First-principles data

Calculations on a free-standing 0.57 nm thick (110) film of CuAl2 (I4/mcm) (5 atomic layers, both faces Al-terminated and cut 1.35 Å above the next Al layer, with 4.9 N atoms/nm² adsorbed in an ordered layer on the top face) with PBEsol on rescaled r2SCAN geometries (remark: not checked against measurements) yield a surface binding energy per adsorbed N atom with respect to ½ N₂ (negative if favourable, not ZPE-corrected) of -0.90 eV.
With PBEsol on rescaled r2SCAN geometries, we obtain for a free-standing 0.76 nm thick (110) film of Cu (Fm3̄m) (6 atomic layers, with 5.5 N atoms/nm² adsorbed in an ordered layer on the top face) (remark: not checked against measurements) a surface binding energy per adsorbed N atom with respect to ½ N₂ (negative if favourable, not ZPE-corrected) of 0.86 eV.
With RPBE on rescaled r2SCAN geometries, we obtain for a free-standing 0.59 nm thick (001) film of NbAs (I4₁md) (4 atomic layers, unlike faces with the top one Nb-terminated, with 8.3 N atoms/nm² adsorbed in an ordered layer on the top face) (remark: not checked against measurements) a surface binding energy per adsorbed N atom with respect to ½ N₂ (negative if favourable, not ZPE-corrected) of -0.43 eV.
Calculations on a free-standing 0.71 nm thick (111) film of Al3Sc (Pm-3m) (3 atomic layers, with 3.5 N atoms/nm² adsorbed in an ordered layer on the top face) with PBEsol on rescaled r2SCAN geometries (remark: not checked against measurements) yield a surface binding energy per adsorbed N atom with respect to ½ N₂ (negative if favourable, not ZPE-corrected) of -1.30 eV.
With PBEsol on rescaled r2SCAN geometries, we obtain for a free-standing 0.77 nm thick (100) film of Ir (Fm3̄m) (4 atomic layers, with 6.7 N atoms/nm² adsorbed in an ordered layer on the top face) (remark: not checked against measurements) a surface binding energy per adsorbed N atom with respect to ½ N₂ (negative if favourable, not ZPE-corrected) of -0.42 eV.
With DFT (r2SCAN), we obtain for a free-standing 0.73 nm thick (111) film of Mo (Im3̄m) (8 atomic layers, with 5.8 N atoms/nm² adsorbed in an ordered layer on the top face) (remark: not checked against measurements) a surface binding energy per adsorbed N atom with respect to ½ N₂ (negative if favourable, not ZPE-corrected) of -1.76 eV.
Calculations on a free-standing 0.78 nm thick (111) film of RuAl (Pm3̄m) (9 atomic layers, both faces Al-terminated, with 6.5 N atoms/nm² adsorbed in an ordered layer on the top face) with RPBE on rescaled r2SCAN geometries (remark: not checked against measurements) yield a surface binding energy per adsorbed N atom with respect to ½ N₂ (negative if favourable, not ZPE-corrected) of 0.41 eV.
Calculations on a free-standing 1.05 nm thick (110) film of RhAl (Pm3̄m) (5 atomic layers, with 8 N atoms/nm² adsorbed in an ordered layer on the top face) with RPBE on rescaled r2SCAN geometries (remark: not checked against measurements) yield a surface binding energy per adsorbed N atom with respect to ½ N₂ (negative if favourable, not ZPE-corrected) of 0.93 eV.
With PBEsol on rescaled r2SCAN geometries, we obtain for a free-standing 0.67 nm thick (110) film of Rh (Fm3̄m) (5 atomic layers, with 9.8 N atoms/nm² adsorbed in an ordered layer on the top face) (remark: not checked against measurements) a surface binding energy per adsorbed N atom with respect to ½ N₂ (negative if favourable, not ZPE-corrected) of -0.30 eV.
With RPBE on rescaled r2SCAN geometries, we obtain for a free-standing 0.67 nm thick (110) film of W (Im3̄m) (3 atomic layers, with 7 N atoms/nm² adsorbed in an ordered layer on the top face) (remark: not checked against measurements) a surface binding energy per adsorbed N atom with respect to ½ N₂ (negative if favourable, not ZPE-corrected) of -1.39 eV.
With DFT (r2SCAN), we obtain for a free-standing 2.99 nm thick (0001) film of Ru (P63/mmc) (14 atomic layers, with 7.9 N atoms/nm² adsorbed in an ordered layer on the top face) (remark: not checked against measurements) a surface binding energy per adsorbed N atom with respect to ½ N₂ (negative if favourable, not ZPE-corrected) of -0.66 eV.
With DFT (r2SCAN), we obtain for a free-standing 0.78 nm thick (001) film of MoSi₂ (I4/mmm) (6 atomic layers, both faces Si-terminated and cut 1.29 Å above the next Mo layer, with 9.7 N atoms/nm² adsorbed in an ordered layer on the top face) (remark: not checked against measurements) a surface binding energy per adsorbed N atom with respect to ½ N₂ (negative if favourable, not ZPE-corrected) of -0.60 eV.